Simulation summary

An In atom (bonded to 5 O; 3.34 Å from the defect) at interstitial H (charge -1; as H on metal; nearest metals Ga at 1.7 Å, In at 2.2 Å, In at 2.8 Å, Ga at 2.9 Å and Ga at 3.1 Å) in amorphous indium gallium oxide with an atomic In:Ga ratio of 2:1 was studied in LAK on r2SCAN geometries (remark: such values missed their lab check, which had only other elements; a learned potential made the glass; the structure isn't a minimum in HSE06; usually not the lowest form at this charge), where its nuclear quadrupole interaction constant C_Q(¹¹⁵In) equals 183 MHz. Within r²SCAN, an In atom (bonded to 6 O; 2.67 Å from the defect) at interstitial H (charge +1; as a hydroxyl; nearest metals In at 2.6 Å, In at 2.7 Å, In at 2.8 Å, In at 2.9 Å and In at 3.1 Å) in amorphous indium zinc oxide with an atomic In:Zn ratio of 5:1 (remark: such values missed their lab check, which had only other elements; a learned potential made the glass) is found to have a nuclear quadrupole interaction constant C_Q(¹¹⁵In) of -83 MHz and an asymmetry η_Q of the quadrupole coupling tensor of 0.53.